Relaxed structures from a DFT study of these cases:
- C on O's site with added F near the interface of amorphous HfO2 on amorphous In2O3
- C on O's site near the interface of amorphous HfO2 on amorphous In2O3

They can include metastable forms and reference structures, such as a clean host or a free molecule. Learned potentials proposed many of the starting structures, and made any amorphous part.

A periodic cell (CFHf40In52O157, charge +5), relaxed in r2SCAN:
251
Lattice="11 0 0 0 11 0 0 0 26.2338" pbc="T T T"
O 10.886 9.522 -0.002
Hf 7.755 8.152 0.249
Hf 5.745 5.385 0.305
O 5.853 9.488 0.305
In 1.903 5.599 0.398
O 3.987 6.332 0.44
O 10.789 4.603 0.515
O 9.552 7.155 0.452
In 9.802 0.274 0.63
O 1.062 0.844 0.624
O 7.698 0.968 0.732
O 2.634 3.657 1
In 4.261 8.239 1.158
O 2.678 9.603 1.19
In 5.718 0.351 1.422
In 0.726 2.887 1.535
O 3.757 1.291 1.619
O 6.572 7.134 1.577
O 8.701 9.49 1.629
In 10.861 8.52 1.902
O 9.891 1.955 1.962
In 7.899 2.895 2
O 1.319 6.967 2.01
O 5.568 4.597 2.128
In 10.094 5.649 2.304
In 2.153 0.176 2.498
O 6.073 2.039 2.635
In 4.168 3.094 2.711
O 0.769 4.575 3.011
O 8.299 4.784 3.039
O 4.265 7.378 3.186
O 0.34 10.149 3.193
In 7.596 9.283 3.332
O 5.686 10.212 3.324
In 6.243 6.142 3.398
O 1.296 1.885 3.462
O 9.957 7.405 3.486
In 2.257 6.321 3.721
In 10.205 1.42 4.044
O 8.245 2.124 4.009
O 3.349 4.462 4.207
O 7.245 7.642 4.445
O 2.922 10.53 4.506
In 6.412 1.065 4.552
In 4.354 8.925 4.629
O 4.384 2.013 4.667
In 1.393 3.577 4.771
O 8.013 10.62 4.848
In 8.255 3.909 5.108
In 1.062 9.648 5.137
O 6.265 5.127 5.247
O 2.415 7.907 5.223
O 10.365 3.271 5.351
In 9.084 7.378 5.402
O 1.184 5.563 5.667
O 10.681 0.375 5.769
In 4.775 3.729 5.806
O 6.74 2.645 6.114
In 3.369 0.893 6.153
O 10.586 8.665 6.231
O 8.847 5.549 6.263
O 5.149 8.047 6.305
O 5.308 10.96 6.544
O 1.866 2.478 6.622
In 8.981 10.363 6.624
In 2.644 6.531 6.871
In 10.66 4.83 7.027
In 6.044 6.279 7.019
F 1.908 10.603 7.056
O 4.203 5.183 7.24
O 8.116 8.409 7.229
In 0.19 1.532 7.52
O 4.278 2.346 7.576
In 6.23 1.543 7.753
In 6.048 9.336 7.769
O 9.862 3.099 7.983
O 7.657 0.051 8.156
O 3.205 8.131 8.195
O 1.555 5.124 8.254
In 10.72 8.688 8.305
O 10.352 10.792 8.431
In 2.781 3.423 8.541
O 10.21 6.58 8.464
O 7.191 5.031 8.677
O 6.07 7.465 8.805
In 8.158 7.05 9.072
C 2.555 8.742 9.081
O 1.319 1.992 9.461
In 8.583 3.602 9.524
O 1.384 8.22 9.49
O 2.928 9.865 9.519
O 6.375 2.328 9.669
In 0.678 6.003 9.883
O 9.408 8.718 9.905
O 5.926 9.929 9.923
In 8.819 10.799 9.973
In 5.704 4.341 10.127
O 3.601 4.211 10.298
O 10.325 4.545 10.41
In 1.974 0.395 10.707
O 9.217 1.775 10.677
In 5.525 0.724 10.833
In 5.485 8.039 10.898
In 0.076 2.769 11.102
O 7.626 7.259 11.12
O 3.425 7.585 11.118
O 3.674 1.255 11.412
O 7.522 4.081 11.37
O 5.494 5.923 11.465
O 0.724 10.132 11.65
O 1.237 6.219 11.861
In 3.498 5.602 11.982
In 9.314 8.123 11.96
O 8.739 10.156 12.062
In 1.827 8.366 12.205
O 6.667 0.938 12.477
In 8.129 2.444 12.53
O 1.192 1.743 12.557
In 7.26 5.774 12.658
O 10.13 3.488 12.909
O 5.767 8.678 12.944
O 4.483 3.915 13.144
In 3.148 2.385 13.154
In 10.888 5.359 13.273
O 9.148 6.479 13.26
O 10.946 8.453 13.345
In 10.384 10.62 13.342
O 3.165 9.205 13.538
In 7.106 10.142 13.506
O 3.445 6.395 13.924
O 9.289 1.402 14.002
O 1.538 3.966 14.102
O 7.232 3.43 14.252
Hf 0.136 2.488 14.539
O 6.22 6.064 14.475
Hf 4.527 8.074 14.592
O 3.77 1.093 14.662
O 8.872 9.347 14.716
O 0.532 0.441 14.903
Hf 5.428 4.172 14.937
In 2.356 10.52 14.877
O 0.5 6.226 15.088
O 6.955 0.354 15.237
Hf 10.464 7.984 15.361
Hf 2.38 5.513 15.505
O 6.306 8.513 15.551
Hf 8.034 2.147 15.694
O 9.768 3.541 15.652
O 1.267 8.822 15.669
O 3.568 3.867 15.858
O 3.919 9.733 16.108
O 9.024 6.489 16.175
Hf 4.991 0.607 16.292
O 3.467 7.132 16.3
O 5.962 2.553 16.352
Hf 7.051 6.87 16.444
O 1.022 2.308 16.496
O 9.243 0.769 16.637
Hf 8.12 10.025 16.588
O 5.778 5.257 16.738
O 10.022 9.183 17.019
Hf 9.407 4.742 17.252
Hf 2.404 8.52 17.341
O 1.814 5.022 17.394
Hf 0.144 0.797 17.506
O 8.127 3.202 17.505
O 6.333 10.758 17.564
O 3.688 1.151 17.675
Hf 2.604 3.109 17.67
O 7.594 8.351 17.712
O 1.503 10.368 17.903
Hf 6.333 3.943 18.097
O 0.78 7.45 18.06
O 7.685 5.598 18.286
O 4.428 3.477 18.54
O 10.637 4.465 18.741
O 8.574 10.264 18.878
O 1.505 1.682 18.953
Hf 10.178 8.618 19.004
O 10.088 1.575 19.079
O 3.216 9.028 19.177
Hf 6.614 9.647 19.188
Hf 1.267 5.815 19.33
Hf 2.961 0.133 19.409
O 5.837 7.836 19.426
O 2.149 3.877 19.648
O 3.194 6.238 19.6
O 9.065 7.269 19.907
O 4.985 10.696 19.948
O 6.173 4.45 20.131
Hf 0.237 2.958 20.154
Hf 7.177 6.405 20.224
O 10.605 10.004 20.364
Hf 8.959 0.588 20.472
Hf 4.115 3.686 20.523
Hf 4.053 7.661 20.527
O 7.235 1.815 20.613
O 0.498 7.522 20.554
O 3.716 1.713 20.776
O 7.225 10.26 21.1
O 0.304 4.946 21.159
O 2.009 10.749 21.241
O 8.47 5.154 21.307
O 9.594 2.502 21.389
Hf 5.646 0.796 21.539
O 5.506 6.625 21.509
Hf 9.935 6.562 21.842
Hf 0.922 9.12 21.799
Hf 7.489 3.511 21.863
O 1.114 2.476 21.986
O 3.222 4.721 21.989
O 7.838 7.597 22.03
O 2.822 8.099 22.063
O 5.405 2.867 22.18
O 9.328 0.145 22.427
O 10.061 8.534 22.672
Hf 2.506 1.082 22.832
O 4.297 10.954 22.762
Hf 8.088 9.554 22.922
Hf 1.36 4.459 22.983
O 0.745 6.506 23.129
O 6.498 4.804 23.237
Hf 10.277 1.784 23.309
Hf 6.465 6.838 23.376
O 6.827 0.369 23.566
O 8.29 2.921 23.615
Hf 4.481 4.39 23.61
O 6.189 8.874 23.654
O 0.842 0.587 23.825
O 3.017 2.826 23.816
O 9.344 6.262 23.923
O 4.553 6.445 23.922
O 1.207 9.04 23.875
Hf 2.657 7.321 24.009
O 10.872 3.633 24.061
O 2.504 5.222 24.513
Hf 5.05 10.331 24.553
Hf 10.515 7.857 24.708
O 8.636 8.972 24.824
O 3.151 0.427 24.884
O 9.361 1.18 25.047
O 3.564 8.894 25.03
Hf 7.401 1.776 25.088
In 9.324 4.593 25.163
O 6.947 6.592 25.381
O 4.97 3.848 25.505
O 5.469 1.125 25.613
O 1.289 7.322 25.609
Hf 1.789 10.127 25.587
In 3.529 2.246 25.881
O 7.695 3.728 26.222

A periodic cell (CFHf40In52O157, charge +5), relaxed in HSE06:
251
Lattice="11 0 0 0 11 0 0 0 26.2338" pbc="T T T"
O 7.799 3.808 0.003
O 10.901 9.521 0.038
O 9.566 7.11 0.189
Hf 7.78 8.148 0.175
Hf 5.746 5.344 0.271
In 1.871 5.639 0.424
O 5.861 9.446 0.377
O 0.025 4.554 0.514
O 4.03 6.298 0.492
O 1.08 0.898 0.639
In 9.824 0.226 0.657
O 7.753 0.944 0.78
O 2.764 3.657 1.05
In 4.112 8.269 1.039
O 2.72 9.753 1.086
In 5.83 0.322 1.504
In 0.808 2.903 1.462
O 8.712 9.369 1.638
O 3.929 1.298 1.706
O 6.926 7.085 1.769
In 7.981 2.842 1.896
O 1.547 7.182 1.941
In 10.778 8.302 1.861
O 9.916 1.941 2.019
O 5.703 4.458 2.075
In 2.201 0.189 2.452
In 4.261 3.07 2.787
O 6.361 1.952 2.869
O 1.112 4.788 3.093
O 4.278 7.561 3.054
In 7.432 8.802 3.179
O 0.344 10.158 3.162
O 8.411 4.362 3.276
O 1.505 2.004 3.355
In 6.758 5.673 3.361
O 5.83 10.165 3.428
In 2.534 6.39 3.559
O 9.881 7.338 3.552
In 10.232 5.298 3.738
In 10.492 1.368 3.925
O 3.595 4.519 4.317
O 2.945 10.526 4.405
O 7.03 7.282 4.596
In 4.338 8.935 4.584
In 6.398 0.877 4.686
O 4.432 2.014 4.699
O 10.46 3.348 4.82
In 1.623 3.634 4.806
O 8.533 1.321 4.869
O 8.237 9.587 4.931
O 2.382 7.866 5.119
In 1.096 9.569 5.062
O 6.578 4.749 5.31
In 9.027 7.695 5.508
In 8.433 3.475 5.583
O 0.094 0.51 5.716
O 1.324 5.494 5.839
O 9.322 5.631 5.802
In 4.94 3.631 5.944
In 3.311 0.883 6.042
In 9.19 10.754 6.21
O 6.718 2.358 6.324
O 4.775 7.854 6.36
O 10.566 8.896 6.378
O 5.305 10.797 6.399
In 6.377 6.427 6.528
O 1.833 2.535 6.625
In 2.884 6.584 6.816
F 2.131 10.426 6.906
In 10.774 5.162 7.248
O 4.543 5.243 7.316
O 7.642 7.995 7.256
In 0.093 1.727 7.518
O 9.614 3.28 7.491
O 4.17 2.189 7.552
In 5.739 9.156 7.768
In 6.016 1.308 7.958
O 9.829 0.125 8.164
O 2.26 8.057 8.271
O 1.753 5.201 8.38
O 7.403 5.376 8.418
In 10.855 9.019 8.427
In 2.735 3.351 8.534
O 10.39 6.898 8.497
C 2.639 9.145 8.828
O 6.816 10.648 8.874
O 3.807 9.557 9.016
In 8.25 7.243 9.114
O 5.657 7.509 9.094
O 6.419 2.798 9.304
In 5.524 5.242 9.331
O 1.644 9.855 9.293
O 1.23 2.034 9.372
In 8.385 3.641 9.368
O 10.232 4.529 9.844
O 9.364 9.02 9.846
In 0.763 6.036 9.988
O 3.983 4.004 10.086
In 8.534 10.958 10.051
O 9.22 1.89 10.554
In 1.945 0.523 10.735
In 0.091 3.049 11.028
In 5.036 7.978 10.993
In 5.317 2.552 11.142
O 7.623 7.359 11.062
O 2.973 7.311 11.199
O 7.381 4.096 11.293
O 5.349 5.93 11.346
O 3.624 1.345 11.453
O 1.428 4.742 11.564
O 0.079 7.141 11.56
O 0.799 10.164 11.699
O 6.671 1.195 11.948
In 3.432 5.267 11.888
In 9.258 8.199 12.043
O 8.594 10.234 12.157
O 0.981 1.728 12.391
In 1.556 8.359 12.386
In 8.205 2.592 12.461
In 7.239 5.802 12.459
O 10.08 3.611 12.849
O 5.58 8.843 12.781
O 4.493 3.568 12.903
In 10.822 5.497 13.05
In 10.436 10.902 13.123
In 6.718 10.524 13.163
In 2.863 2.308 13.293
O 9.015 6.485 13.288
O 10.637 8.84 13.604
O 3.04 8.906 13.663
O 9.195 1.467 13.941
O 3.666 5.837 13.944
O 7.095 3.454 14.163
O 1.478 3.801 14.219
O 6.168 6.198 14.2
Hf 4.536 7.71 14.444
O 3.732 0.956 14.584
Hf 10.973 2.541 14.622
O 0.649 6.428 14.686
O 0.593 0.547 14.759
Hf 5.291 4.287 14.787
In 2.312 10.416 14.88
O 6.859 0.326 15.082
O 8.411 8.663 15.174
Hf 2.274 5.46 15.478
Hf 10.409 8.01 15.468
Hf 7.867 2.218 15.646
O 9.578 3.575 15.657
O 5.843 8.405 15.656
O 3.524 3.836 15.817
O 1.186 8.91 15.782
O 3.282 7.151 16.112
O 5.832 2.609 16.247
Hf 7.219 7.079 16.217
Hf 4.862 0.64 16.32
O 9.258 6.435 16.304
O 3.685 9.935 16.426
O 9.164 0.848 16.526
O 5.871 5.383 16.463
O 0.82 2.295 16.57
Hf 8.073 10.095 16.579
O 10.022 9.421 17.065
Hf 9.293 4.708 17.34
O 1.662 5.02 17.33
Hf 2.396 8.569 17.353
O 7.938 3.197 17.502
O 6.316 10.851 17.498
Hf 10.988 0.746 17.57
O 3.581 1.286 17.683
Hf 2.475 3.094 17.668
O 7.486 8.42 17.677
Hf 6.184 4.089 17.936
O 0.696 7.463 18.033
O 1.382 10.344 18.059
O 7.609 5.669 18.2
O 4.293 3.665 18.444
O 10.559 4.475 18.798
O 8.5 10.314 18.905
O 1.396 1.687 18.978
Hf 10.182 8.674 19.01
O 9.978 1.616 19.084
O 3.146 9.012 19.246
Hf 6.547 9.725 19.163
Hf 1.176 5.841 19.309
Hf 2.841 0.162 19.391
O 5.789 7.934 19.506
O 2.045 3.904 19.612
O 3.145 6.195 19.59
O 4.9 10.812 19.794
O 9.032 7.313 19.862
O 6.1 4.534 19.99
Hf 7.138 6.45 20.147
Hf 0.171 2.98 20.175
Hf 4.036 3.866 20.441
O 10.574 10.057 20.373
Hf 8.871 0.64 20.511
O 0.464 7.56 20.533
Hf 3.998 7.632 20.533
O 7.179 1.885 20.625
O 3.652 1.83 20.667
O 7.101 10.366 21.105
O 0.248 4.992 21.162
Hf 5.477 0.958 21.331
O 8.385 5.21 21.272
O 2.015 10.803 21.286
O 9.559 2.529 21.392
O 5.468 6.568 21.49
Hf 9.862 6.61 21.825
Hf 0.893 9.156 21.779
Hf 7.412 3.572 21.861
O 1.063 2.529 22.038
O 3.12 4.769 21.983
O 7.78 7.649 21.987
O 5.308 3.014 22.053
O 2.788 8.121 22.052
O 9.283 0.184 22.443
O 10.03 8.575 22.627
O 4.399 0.143 22.781
Hf 2.478 1.154 22.87
Hf 8.027 9.596 22.924
Hf 1.272 4.522 23
O 0.686 6.565 23.128
Hf 10.221 1.852 23.337
O 6.47 4.806 23.278
Hf 6.443 6.837 23.333
O 8.151 2.75 23.508
Hf 4.415 4.428 23.572
O 6.136 8.851 23.653
O 1.194 9.104 23.84
O 6.942 0.212 23.856
O 0.833 0.664 23.885
O 3.021 2.861 23.856
O 9.27 6.31 23.869
O 4.519 6.467 23.899
O 10.719 3.744 24.027
Hf 2.634 7.353 23.993
O 2.468 5.259 24.504
Hf 10.506 7.899 24.648
Hf 5.084 10.37 24.564
O 8.65 9.028 24.797
O 3.18 0.467 24.878
O 3.554 8.917 25.017
O 9.416 1.274 25.134
Hf 7.437 1.757 25.096
In 9.465 4.87 25.403
O 6.843 6.639 25.405
O 5.015 3.854 25.454
Hf 1.754 10.198 25.542
O 1.29 7.355 25.567
O 5.501 1.139 25.706
In 3.618 2.254 25.921

A periodic cell (CHf40In52O157, charge +6), relaxed in r2SCAN:
250
Lattice="11 0 0 0 11 0 0 0 26.2338" pbc="T T T"
O 10.903 9.538 0.028
O 7.799 3.832 0.054
O 9.592 7.108 0.204
Hf 7.76 8.178 0.179
Hf 5.797 5.312 0.284
In 1.913 5.652 0.412
O 5.918 9.434 0.384
O 0.065 4.586 0.503
O 4.075 6.279 0.559
In 9.877 0.251 0.721
O 1.12 0.917 0.652
O 7.792 0.948 0.836
O 2.801 3.669 1.089
In 4.145 8.274 1.06
O 2.735 9.751 1.117
In 5.853 0.334 1.517
In 0.824 2.948 1.502
O 3.939 1.272 1.725
O 8.72 9.304 1.703
O 6.956 7.064 1.799
In 10.757 8.228 1.78
O 1.601 7.218 1.942
In 8.018 2.862 1.968
O 9.961 1.979 2.066
O 5.753 4.413 2.092
In 2.209 0.186 2.48
In 4.285 3.038 2.808
O 6.387 1.946 2.947
O 1.134 4.803 3.104
O 4.351 7.6 3.107
O 0.263 10.237 3.074
In 7.341 8.789 3.196
O 8.506 4.421 3.34
O 1.573 2.004 3.389
In 6.777 5.64 3.388
O 5.738 10.146 3.378
In 2.654 6.346 3.491
O 10.229 7.517 3.818
In 10.579 1.341 3.969
In 10.335 5.373 3.974
O 3.638 4.509 4.343
O 7.052 7.241 4.639
O 2.706 10.393 4.584
In 6.414 0.734 4.707
O 4.375 1.914 4.699
In 4.306 8.938 4.709
O 8.589 1.325 4.829
In 1.654 3.647 4.821
In 0.842 9.176 4.789
O 10.504 3.322 4.885
O 8 9.666 5.031
O 2.362 7.751 5.108
O 6.581 4.639 5.327
In 8.43 3.416 5.552
In 8.925 7.726 5.604
O 0.21 0.45 5.798
In 4.947 3.493 5.947
O 1.173 5.446 5.896
O 9.256 5.649 5.912
In 3.16 0.838 6.01
In 9.199 10.788 6.203
O 6.68 2.172 6.335
O 5.121 10.534 6.256
O 4.722 7.625 6.395
O 10.47 8.936 6.386
O 1.861 2.542 6.607
In 6.383 6.286 6.593
In 2.837 6.502 6.837
O 7.573 7.941 7.329
O 4.461 4.985 7.385
In 10.696 5.147 7.409
In 0.06 1.769 7.504
O 9.49 3.214 7.47
O 4.078 1.937 7.607
In 5.692 9.039 7.76
In 5.948 1.216 8.02
O 2.156 8.245 8.14
O 9.75 0.169 8.188
O 1.845 5.307 8.398
O 7.367 5.371 8.43
In 2.809 3.417 8.458
O 10.448 7.009 8.532
In 10.814 9.138 8.46
C 2.594 9.392 8.505
O 1.649 10.325 8.617
O 3.77 9.724 8.787
O 6.737 10.553 8.881
O 5.442 7.423 9.112
In 8.331 7.204 9.156
O 1.218 2.172 9.277
O 6.355 2.78 9.304
In 8.348 3.608 9.332
In 5.505 5.194 9.416
O 10.261 4.613 9.626
O 9.3 9.047 9.861
In 0.927 6.197 10.009
O 3.948 3.942 10.148
In 8.448 10.986 10.059
In 1.956 0.569 10.511
O 9.206 1.926 10.52
In 0.072 3.139 10.916
In 5.009 7.938 11.041
O 2.862 7.232 11.109
O 7.571 7.362 11.066
In 5.264 2.475 11.167
O 7.407 4.131 11.255
O 0.812 10.054 11.299
O 5.31 5.898 11.44
O 3.628 1.198 11.452
O 1.381 4.764 11.545
O 0.009 7.145 11.572
O 6.708 1.152 11.885
In 3.392 5.185 11.937
O 0.949 1.671 12.111
In 9.224 8.243 12.062
O 8.626 10.284 12.152
In 1.533 8.377 12.349
In 8.21 2.598 12.441
In 7.245 5.797 12.495
O 10.079 3.62 12.79
O 5.606 8.813 12.814
In 10.564 0.009 12.882
O 4.426 3.473 12.936
In 10.804 5.508 13.047
In 6.744 10.514 13.19
In 2.771 2.164 13.27
O 9.008 6.546 13.345
O 10.71 8.966 13.549
O 3.06 8.841 13.617
O 9.241 1.475 13.921
O 3.679 5.793 13.972
O 7.084 3.461 14.136
O 1.452 3.781 14.179
O 6.172 6.197 14.231
O 0.837 0.668 14.458
Hf 4.555 7.676 14.473
O 3.828 0.906 14.551
Hf 10.95 2.552 14.655
O 0.661 6.472 14.661
Hf 5.249 4.26 14.795
In 2.384 10.373 14.861
O 6.883 0.36 15.088
O 8.418 8.717 15.127
Hf 10.411 8.065 15.415
Hf 2.248 5.456 15.483
Hf 7.869 2.247 15.64
O 9.575 3.631 15.651
O 5.849 8.412 15.681
O 3.482 3.813 15.834
O 1.189 8.951 15.783
O 3.26 7.14 16.12
O 5.827 2.625 16.241
Hf 7.226 7.077 16.235
Hf 4.871 0.646 16.329
O 9.28 6.487 16.301
O 9.202 0.881 16.5
O 5.829 5.396 16.469
O 3.709 9.92 16.452
O 0.8 2.214 16.567
Hf 8.091 10.123 16.56
O 10.036 9.446 17.051
Hf 9.3 4.752 17.346
O 1.609 5.001 17.32
Hf 2.396 8.572 17.372
O 7.943 3.225 17.493
O 6.341 10.874 17.498
Hf 10.954 0.734 17.656
O 3.567 1.284 17.678
Hf 2.461 3.087 17.674
O 7.526 8.447 17.672
Hf 6.177 4.106 17.933
O 0.707 7.468 18.037
O 1.377 10.335 18.092
O 7.604 5.711 18.172
O 4.283 3.664 18.436
O 10.539 4.499 18.826
O 8.531 10.35 18.904
O 1.38 1.687 19.011
Hf 10.191 8.685 19.002
O 9.947 1.669 19.116
Hf 6.575 9.742 19.164
Hf 1.176 5.851 19.32
O 3.154 9.012 19.261
Hf 2.847 0.165 19.399
O 5.807 7.95 19.502
O 2.04 3.916 19.617
O 3.162 6.187 19.588
O 4.913 10.825 19.779
O 9.049 7.319 19.855
O 6.099 4.562 19.973
Hf 7.145 6.462 20.148
Hf 0.165 3.004 20.205
Hf 4.038 3.9 20.438
O 10.588 10.076 20.369
Hf 8.872 0.658 20.541
O 0.483 7.568 20.54
Hf 4.017 7.631 20.536
O 7.188 1.907 20.631
O 3.655 1.853 20.657
O 7.117 10.381 21.115
O 0.257 5.008 21.182
Hf 5.472 0.991 21.311
O 8.394 5.219 21.276
O 2.036 10.816 21.298
O 9.553 2.56 21.433
O 5.486 6.57 21.504
Hf 9.87 6.622 21.83
Hf 0.911 9.17 21.776
Hf 7.44 3.578 21.888
O 5.316 3.045 22.049
O 3.126 4.793 21.995
O 7.793 7.668 21.978
O 1.071 2.537 22.056
O 2.811 8.126 22.057
O 9.302 0.2 22.469
O 10.044 8.597 22.629
O 4.435 0.168 22.787
Hf 2.487 1.164 22.887
Hf 8.043 9.606 22.933
Hf 1.284 4.535 23.02
O 0.684 6.577 23.158
O 6.499 4.81 23.307
Hf 6.485 6.839 23.346
Hf 10.237 1.866 23.373
O 8.158 2.761 23.549
Hf 4.438 4.441 23.577
O 6.152 8.853 23.665
O 1.223 9.126 23.836
O 6.985 0.207 23.909
O 0.849 0.678 23.916
O 3.027 2.878 23.868
O 9.248 6.338 23.868
O 4.55 6.481 23.919
O 10.723 3.768 24.042
Hf 2.667 7.373 23.997
O 2.491 5.282 24.521
Hf 10.525 7.916 24.64
Hf 5.111 10.384 24.565
O 8.664 9.028 24.811
O 3.202 0.463 24.883
O 3.589 8.917 25.047
Hf 7.465 1.763 25.139
O 9.447 1.297 25.18
In 9.469 4.899 25.426
O 6.872 6.638 25.429
O 5.026 3.85 25.46
O 1.316 7.4 25.583
Hf 1.774 10.197 25.558
O 5.52 1.146 25.735
In 3.614 2.254 25.938

A periodic cell (CFHf40In52O157, charge +5), relaxed in r2SCAN:
251
Lattice="11 0 0 0 11 0 0 0 26.2338" pbc="T T T"
O 7.711 3.707 0.021
In 2.002 5.466 0.311
O 9.523 6.977 0.283
Hf 7.777 8.095 0.283
O 5.807 9.421 0.289
O 10.922 4.496 0.405
Hf 5.812 5.317 0.376
O 4.059 6.267 0.435
In 9.75 0.166 0.649
O 1.077 0.832 0.603
O 7.725 0.96 0.745
In 4.122 8.259 0.96
O 2.712 3.569 1.092
O 2.419 9.503 1.187
In 5.843 0.243 1.493
In 0.734 2.833 1.599
O 6.803 6.92 1.616
O 8.571 9.462 1.611
O 3.853 1.163 1.659
In 0.461 8.513 1.795
O 9.934 1.783 2.023
In 10.194 5.664 2.045
O 1.605 6.761 1.967
In 8.003 2.788 2.088
O 5.548 4.574 2.235
In 2.179 0.19 2.504
O 6.154 1.965 2.689
In 4.228 3.011 2.785
O 8.544 4.682 2.884
O 0.611 4.474 3.027
O 4.363 7.697 3.013
O 10.21 7.458 3.171
O 0.418 10.107 3.226
In 6.857 5.834 3.354
O 5.974 10.165 3.401
O 1.406 1.896 3.494
In 7.894 9.135 3.504
In 2.816 6.399 3.554
In 10.291 1.23 4.071
O 8.33 2.093 4.134
O 3.317 4.57 4.409
O 7.85 7.358 4.522
O 2.967 10.524 4.513
In 6.518 1.009 4.629
In 4.521 9.052 4.6
O 4.457 2.155 4.71
In 1.317 3.706 4.815
O 8.21 10.553 4.963
In 10.135 6.909 5.144
O 6.49 4.997 5.234
O 2.511 7.801 5.176
In 1.139 9.59 5.203
O 10.494 2.921 5.456
In 8.482 3.579 5.628
O 10.874 0.229 5.797
In 4.913 3.823 5.941
O 0.782 5.646 5.876
In 3.361 0.983 6.074
O 6.747 2.542 6.249
O 5.328 7.944 6.171
O 9.021 5.561 6.275
O 10.654 8.584 6.326
O 5.33 10.916 6.306
In 7.049 6.64 6.407
O 1.895 2.527 6.617
In 9.092 10.076 6.738
In 2.558 6.485 6.837
O 2.224 10.363 7.207
In 0.02 1.722 7.341
O 4.219 5.262 7.378
O 7.933 8.299 7.402
O 4.287 2.287 7.563
In 10.577 4.998 7.649
O 9.408 3.149 7.739
In 5.936 9.288 7.675
In 6.15 1.397 7.843
C 2.857 9.514 7.973
O 2.266 8.342 8.113
O 7.451 10.815 8.22
O 1.657 5.143 8.334
O 10.242 10.959 8.372
In 2.826 3.399 8.526
O 7.326 5.535 8.524
O 3.9 9.84 8.578
O 10.544 6.972 8.671
In 0.163 9.029 8.762
O 5.694 7.773 9.11
In 8.427 7.289 9.201
In 5.329 5.688 9.262
O 1.251 2.129 9.352
O 6.562 2.535 9.463
In 8.288 3.707 9.487
O 10.231 4.602 9.872
In 8.608 0.017 10.04
O 9.41 9.046 9.988
O 4.082 4.185 10.089
In 0.972 6.029 10.102
O 1.29 9.76 10.453
In 1.987 0.63 10.667
O 9.197 1.955 10.672
F 6.378 10.211 10.677
O 2.726 7.05 10.878
In 0.09 3.004 11.032
In 5.337 2.738 11.146
In 5.636 8.247 11.104
O 7.68 7.405 11.176
O 3.63 1.52 11.41
O 7.353 4.248 11.399
O 5.375 6.187 11.449
O 1.486 4.602 11.64
O 0.044 7.097 11.611
In 3.493 5.4 11.968
In 9.339 8.333 12.07
In 1.665 8.42 12.059
O 8.596 10.383 12.195
O 6.526 1.523 12.316
O 0.984 1.517 12.405
In 8.205 2.715 12.521
In 7.262 5.916 12.664
O 10.117 3.642 12.88
O 4.48 3.713 12.993
In 10.855 5.533 13.056
O 5.642 8.879 13.07
In 6.647 10.666 13.079
In 2.834 2.399 13.23
O 10.984 9.027 13.371
O 9.102 6.713 13.482
O 3.02 8.96 13.489
In 9.935 10.787 13.769
O 3.686 6.063 14.03
O 9.113 1.645 14.08
O 1.486 3.828 14.248
O 7.13 3.641 14.304
O 6.223 6.237 14.465
O 3.574 1.001 14.579
Hf 10.97 2.613 14.686
Hf 4.499 7.999 14.685
In 2.175 10.409 14.738
O 0.598 6.387 14.786
O 8.762 9.272 14.792
Hf 5.279 4.344 14.866
O 0.432 0.556 15.034
O 6.786 0.397 15.105
Hf 10.377 8.019 15.329
Hf 2.292 5.5 15.514
Hf 7.816 2.252 15.698
O 9.609 3.661 15.709
O 1.158 8.848 15.708
O 6.139 8.494 15.767
O 3.499 3.856 15.864
O 3.784 9.727 16.027
Hf 4.826 0.601 16.22
O 5.799 2.605 16.296
O 9.113 6.532 16.298
O 3.308 7.146 16.27
Hf 7.071 6.891 16.45
Hf 7.982 10.075 16.528
O 9.07 0.832 16.56
O 0.802 2.385 16.62
O 5.679 5.352 16.684
O 10.01 9.414 16.993
Hf 9.29 4.754 17.361
O 1.669 5.026 17.366
Hf 2.282 8.545 17.36
Hf -0.001 0.724 17.475
O 6.183 10.739 17.485
O 3.577 1.169 17.635
O 7.963 3.217 17.55
Hf 2.48 3.093 17.677
O 7.726 8.379 17.726
O 1.465 10.395 17.903
Hf 6.168 3.995 18.042
O 0.634 7.473 18.04
O 7.556 5.639 18.26
O 4.311 3.47 18.539
O 10.545 4.458 18.805
O 8.432 10.366 18.843
Hf 9.964 8.616 18.898
O 1.428 1.662 18.975
O 10.005 1.564 19.061
O 3.162 9.055 19.167
Hf 6.519 9.684 19.156
Hf 1.169 5.825 19.331
Hf 2.873 0.146 19.402
O 5.785 7.851 19.362
O 3.095 6.277 19.538
O 2.066 3.887 19.638
O 8.975 7.225 19.901
O 4.927 10.744 19.922
O 6.07 4.45 20.101
Hf 0.175 2.928 20.151
Hf 7.08 6.402 20.233
O 10.486 9.946 20.281
Hf 8.89 0.585 20.469
Hf 4.05 3.665 20.528
O 0.422 7.467 20.549
Hf 3.98 7.67 20.489
O 7.18 1.806 20.637
O 3.63 1.703 20.815
O 7.155 10.239 21.095
O 0.245 4.918 21.179
O 1.906 10.744 21.231
O 8.397 5.114 21.251
O 9.551 2.466 21.397
Hf 5.602 0.782 21.548
O 5.426 6.659 21.478
Hf 0.82 9.093 21.736
Hf 9.856 6.522 21.808
Hf 7.428 3.498 21.873
O 1.069 2.448 21.991
O 3.169 4.708 21.978
O 7.764 7.562 22.025
O 2.735 8.094 22.021
O 5.35 2.854 22.179
O 9.312 0.1 22.418
O 9.995 8.49 22.634
Hf 2.491 1.084 22.813
O 4.248 10.916 22.753
Hf 8.052 9.518 22.912
Hf 1.306 4.429 22.964
O 0.692 6.481 23.149
O 6.433 4.815 23.203
Hf 10.234 1.752 23.313
Hf 6.374 6.847 23.383
O 6.781 0.371 23.563
O 8.251 2.903 23.614
Hf 4.429 4.381 23.622
O 6.142 8.883 23.634
O 2.998 2.802 23.83
O 1.129 9.025 23.839
O 0.84 0.581 23.871
O 9.278 6.203 23.858
O 4.454 6.465 23.853
O 10.822 3.604 24.029
Hf 2.578 7.324 23.969
O 2.485 5.194 24.482
Hf 5.048 10.342 24.554
Hf 10.469 7.774 24.68
O 8.606 8.915 24.807
O 3.175 0.428 24.891
O 3.482 8.899 25.044
O 9.34 1.131 25.05
Hf 7.395 1.775 25.114
In 9.318 4.588 25.164
O 6.817 6.609 25.372
O 4.989 3.823 25.501
Hf 1.686 10.214 25.471
O 1.251 7.262 25.624
O 5.499 1.08 25.663
In 3.591 2.198 25.932
O 10.845 9.459 26.227
